Computed values

Sc₄AsTe₃ (Cmmm) by r2SCAN → elastic Debye temperature 314.4 K
Cs₂MoCl₅ (P4/mmm) by vdW-DF2 (remark: not the ground state; doubtful) → hole mass (harmonic mean over directions) 2.506 m_e
Ag₃SiF₇ (Cm) by PBEsol → mean electron effective mass 0.68 electron masses
ZrAuAl (P63/mmc), +3% uniaxial strain along [11-20], other dimensions held by PBEsol → density of states within about 0.2 eV of the Fermi level 0.837 states/eV per atom, energy relative to the unstrained cell 11.89 meV/atom, uniaxial stress, positive in tension 6.986 GPa
stannite silver zinc tin sulfide by PBEsol → formation energy -0.4 eV per atom
strontium thioaluminate (SrAl₂S₄) (Cccm) by r2SCAN+D3(BJ)-ATM → formation energy -1.8 eV per atom
Ge₅Si (I4̄m2), (001)-plane biaxial strain: +1.6% by HSE06 → lattice constant a 4.043 Å, lattice constant c 16.72 Å, density 4.755 g/cm³, mean distance to the nearest neighbour 2.448 Å, shortest distance from Ge to its first shell of neighbours 2.431 Å, longest distance from Ge to its first shell of neighbours 2.469 Å
Mg₄SnGeO₈ (F4̄3m) by r2SCAN → lowest optical phonon at the zone centre (negative if imaginary) 163.5 cm⁻¹, mean electronic relative permittivity 3.321, long-wavelength refractive index (mean over directions) 1.822, birefringence (extraordinary less ordinary index) 0.000